r2SCAN meta-GGA predicts that the (110) AlSiZr surface in I4₁/amd has a surface energy of 1.6 J/m2.

r2SCAN+rVV10 predicts that BaCsSb in Pnma has a formation energy of -1.0 eV/atom.